Computed values

| Crystal | Case | Theory | Remark | Result |
|---|---|---|---|---|
| bare Ir(111) | surface Ir atom (bonded to H and 9 Ir; level with the adsorbate-free surface's top heavy atom; one of 2 alike) beside reacted SiH3(NMe2) (split into C2H6NSi (on Ir) and 3 × H (on Ir)), coverage 0.98 per nm² | r2SCAN ΔSCF on r2SCAN+rVV10 geometries | its lab check passed, but had no case like this; other products may be lower | iridium 4f7/2 electron binding energy below the Fermi level after calibration against a single experimental peak 60.35 eV; ΔBE(Ir 4f7/2) vs. the substrate peak -0.46 eV; ΔBE_initial(Ir 4f7/2) vs. substrate peak -0.47 eV; final-state contribution to the Ir 4f7/2 core-level shift relative to the substrate peak 0.01 eV |
| gaseous Hf(NMe2)3(Me-amd) | Me-amd: N,N'-dimethylacetamidinato | PBE0-D3(BJ) | - | magnitude of the dipole moment 3.21 D; HOMO energy level -5.26 eV; calculated ΔE_HOMO-LUMO 4.86 eV; zero-point energy (ZPE) 983.0 kJ/mol; S⦵(298 K) 701 J/(mol K); harmonic frequency of the strongest IR band 1615 cm-1 |